Task: estimate the ωB97M-V/SMD//B3LYP-D4 result for the aqueous cleavage of the Si-N bond of SiF3-NHSiH3 (a cluster model of silicon nitride) by NH2OH (by its O) (with 3 extra explicit water molecules and 1 M etchant, via an associative route) (remark: this method missed its lab check; another path, with a much lower barrier, may be taken instead; ωB97M-V's Si-N barriers are far below those from measured etch rates).
Answer: contribution of the gas-phase electronic energy to Δ‡G at T = 25 °C 67.8 kJ mol⁻¹, continuum solvation contribution to the Gibbs energy of activation at 25 °C -33.2 kJ mol⁻¹, zero-point energy contribution to the Gibbs free energy of activation at 25 °C -1.6 kJ mol⁻¹, thermal enthalpy contribution to the Gibbs free energy of activation at 25 °C -0.8 kJ mol⁻¹ and entropic component of the activation free energy (−TΔS, 25 °C) 2.2 kJ mol⁻¹

Task: estimate the ωB97M-V/SMD//B3LYP-D4 result for the aqueous cleavage of the Si-O bond of SiF3-OH by OH⁻ (with 3 extra explicit water molecules and 1 M etchant, via an associative route) (remark: this method missed its lab check).
Answer: contribution of the gas-phase electronic energy to Δ‡G at T = 25 °C 137.0 kJ mol⁻¹, continuum solvation contribution to the Gibbs energy of activation at 25 °C -52.9 kJ mol⁻¹, zero-point energy contribution to the Gibbs free energy of activation at 25 °C -19.6 kJ mol⁻¹, thermal enthalpy contribution to the Gibbs free energy of activation at 25 °C -2.5 kJ mol⁻¹ and entropic component of the activation free energy (−TΔS, 25 °C) 5.9 kJ mol⁻¹

Task: estimate the ωB97M-V/SMD//B3LYP-D4 result for the aqueous cleavage of the Si-Si bond of SiH-Si across the dimer of a nine-atom cage cut from Si(100) and capped with H (a cluster model of silicon) by F⁻ (with 3 extra explicit water molecules and 1 M etchant, via an associative route) (remark: this method missed its lab check).
Answer: contribution of the gas-phase electronic energy to Δ‡G at T = 25 °C -78.2 kJ mol⁻¹, continuum solvation contribution to the Gibbs energy of activation at 25 °C 104.4 kJ mol⁻¹, zero-point energy contribution to the Gibbs free energy of activation at 25 °C -3.2 kJ mol⁻¹, thermal enthalpy contribution to the Gibbs free energy of activation at 25 °C -2.2 kJ mol⁻¹ and entropic component of the activation free energy (−TΔS, 25 °C) 61.9 kJ mol⁻¹

Q: What does ωB97M-V/SMD//B3LYP-D4 give for the aqueous cleavage of the Si-H bond of Si(SiH3)(PH2)(OH)-H (a cluster model of silicon with phosphorus) by OH⁻ (with 3 extra explicit water molecules and 1 M etchant, via an associative route) (remark: this method missed its lab check)?
A: The contribution of the gas-phase electronic energy to Δ‡G at T = 25 °C is 40.2 kJ mol⁻¹, the continuum solvation contribution to the Gibbs energy of activation at 25 °C is 13.5 kJ mol⁻¹, the zero-point energy contribution to the Gibbs free energy of activation at 25 °C is -6.8 kJ mol⁻¹, the thermal enthalpy contribution to the Gibbs free energy of activation at 25 °C is -3.8 kJ mol⁻¹ and the entropic component of the activation free energy (−TΔS, 25 °C) is 10.4 kJ mol⁻¹.

Task: estimate the ωB97M-V/SMD//B3LYP-D4 result for H2SO4-promoted Si–O hydrolysis in water of Si(OSiH3)2(CH3)-OSiH3 (a cluster model of low-k organosilicate glass) (microsolvated by 3 additional H2O, c(preassociated etchant) = 1 mol/L, associative path) (remark: this method missed its lab check).
Answer: contribution of the gas-phase electronic energy to Δ‡G at T = 25 °C -13.7 kJ mol⁻¹, continuum solvation contribution to the Gibbs energy of activation at 25 °C 32.9 kJ mol⁻¹, zero-point energy contribution to the Gibbs free energy of activation at 25 °C 5.6 kJ mol⁻¹, thermal enthalpy contribution to the Gibbs free energy of activation at 25 °C 0.3 kJ mol⁻¹ and entropic component of the activation free energy (−TΔS, 25 °C) 58.3 kJ mol⁻¹

Task: estimate the ωB97M-V/SMD//B3LYP-D4 result for the aqueous cleavage of the Si-O bond of Si(CH3)3-OSiH3 (a cluster model of a low-k organosilicate) by HF with acetic acid (3 extra explicit H2O, [preassociated etchant] = 1 M, direct route, no adduct) (remark: this method missed its lab check).
Answer: contribution of the gas-phase electronic energy to Δ‡G at T = 25 °C 83.2 kJ mol⁻¹, continuum solvation contribution to the Gibbs energy of activation at 25 °C -49.6 kJ mol⁻¹, zero-point energy contribution to the Gibbs free energy of activation at 25 °C 3.5 kJ mol⁻¹, thermal enthalpy contribution to the Gibbs free energy of activation at 25 °C 1.3 kJ mol⁻¹ and entropic component of the activation free energy (−TΔS, 25 °C) 53.6 kJ mol⁻¹

Q: What does ωB97M-V/SMD//B3LYP-D4 give for the aqueous cleavage of the Ge-Ge bond of GeH2(GeH3)-GeH3 (a cluster model of germanium) by water (helped by F⁻) (extra explicit H2O: 3, etchant: 1 mol/L, pathway: direct, no adduct) (remark: this method missed its lab check; ωB97M-V's barriers for Ge and SiGe are far above those from measured etch rates)?
A: The contribution of the gas-phase electronic energy to Δ‡G at T = 25 °C is 74.7 kJ mol⁻¹, the continuum solvation contribution to the Gibbs energy of activation at 25 °C is 34.7 kJ mol⁻¹, the zero-point energy contribution to the Gibbs free energy of activation at 25 °C is -11.0 kJ mol⁻¹, the thermal enthalpy contribution to the Gibbs free energy of activation at 25 °C is 0.2 kJ mol⁻¹ and the entropic component of the activation free energy (−TΔS, 25 °C) is 52.4 kJ mol⁻¹.

Q: What does ωB97M-V/SMD//B3LYP-D4 give for the aqueous cleavage of the Si-O bond of Si(OH)2-O in the ring Si(OH)2O(Si(OH)2O) (a cluster model of strained SiO2) by water (helped by H3PO4) (with 3 extra explicit water molecules and 1 M etchant, via an associative route) (remark: this method missed its lab check)?
A: The contribution of the gas-phase electronic energy to Δ‡G at T = 25 °C is -125.4 kJ mol⁻¹, the continuum solvation contribution to the Gibbs energy of activation at 25 °C is 82.5 kJ mol⁻¹, the zero-point energy contribution to the Gibbs free energy of activation at 25 °C is 13.3 kJ mol⁻¹, the thermal enthalpy contribution to the Gibbs free energy of activation at 25 °C is -5.6 kJ mol⁻¹ and the entropic component of the activation free energy (−TΔS, 25 °C) is 68.0 kJ mol⁻¹.